When neutral antisite Co on the Ni sublattice (Co_{Ni}) (site 1 of 2) in orthorhombic CoNi3Si8 (space group Pmmm) (24-atom simulation cell, with respect to the elemental phases) is calculated with PBEsol, the formation enthalpy is -0.63 eV.
We ran LDA on a neutral vacancy on the Te sublattice (V_{Te}) in trigonal Al4TeSe2S (space group P3m1) (32-atom simulation cell, with respect to the elemental phases) (remark: doubtful: it includes the strain energy of another functional's geometry) and found that its formation enthalpy is 1.91 eV.